{"formula": "bis(1-dimethylamino-2-methyl-2-propoxo)germanium adsorbed on hydroxylated α-Al2O3(0001), with 15.3 bridging OH per nm²", "case": "molecular adsorption, coverage 0.73 nm⁻²", "xc": "r2SCAN+rVV10", "remark": "not checked against measurements", "adsorption energy (negative if bound) [eV]": -1.25}
{"formula": "amorphous TiO2 with 4.1 OH/nm²", "case": "reaction O-[C4H12NSi]* + Hf(NMe2)4 → O-Hf(NMe2)3* + [C4H12NSi]NMe2* (Hf(NMe2)4 = tetrakis(dimethylamido)hafnium) at a full inhibitor layer of bis(dimethylamino)dimethylsilane (bound by SiMe2(NMe2)2 + H* → SiC4H12N* + C2H7N; 2.0 per nm²), less one molecule per cell,, 1.46 nm² supercell", "xc": "r2SCAN+rVV10", "remark": "not checked against measurements; from a constrained structure, not a true saddle; one patch of a glass that a learned potential made; the true top may be higher", "transition-state energy (relative to the separated reactants) [eV]": -0.19, "activation barrier (from the adsorbed state) [eV]": 1.84}
{"formula": "underdense amorphous InGaZnO4 of density 4.75 g/cm³", "case": "O atom (neighbours Ga at 1.82 Å (which has 4 O), In at 2.09 Å (4 O), In at 2.13 Å (3 O); 3.35 Å from the defect) at an O vacancy holding one H (charge -1; as H on metal; the missing O was bonded to 1 In, 1 Ga and 1 Zn; nearest metals In at 2.0 Å, Zn at 2.0 Å, Ga at 2.0 Å, Ga at 3.0 Å and Zn at 3.7 Å)", "xc": "r2SCAN ΔSCF", "remark": "not checked against measurements; a learned potential made the glass; it may ionize in a larger cell; metals trap two of the electrons, and in HSE06 such forms are almost never as stable as charge +1; without the cell's charged background, about 0.2 eV higher per unit of positive charge", "core-level O 1s binding-energy shift (relative to its element's mean in the defect-free film) [eV]": -0.61}
{"formula": "one aluminum atom on a suspended hexagonal BN single layer with a four-atom nanopore centred on a missing B site, its three neighbours also missing", "case": "adsorption site, 68-atom periodic sheet", "xc": "r2SCAN+rVV10", "highest filled level relative to the vacuum (on the atom's side) [eV]": -3.82, "lowest empty level relative to the vacuum (on the atom's side) [eV]": -2.89}